Computed values

Q: What does HSE06+D3(BJ) give for I [I4/mmm, tetragonal]?
A: The density of states N(E) averaged over approximately E_F ± 0.2 eV is 0.370 states/eV per atom.

Task: estimate the r2SCAN+rVV10 result for a 2D sheet of LiC12.
Answer: density of states N(E) averaged over approximately E_F ± 0.2 eV 0.161 states/eV per atom

Q: What does AM05 give for Ti6MoFe [I4/mmm, tetragonal] (ε_[001] = +2.25%, uniaxial)?
A: The density of states N(E) averaged over approximately E_F ± 0.2 eV is 1.423 states/eV per atom.

Task: estimate the GAM result for RuCu3Al6 [P3m1, trigonal].
Answer: density of states N(E) averaged over approximately E_F ± 0.2 eV 0.216 states/eV per atom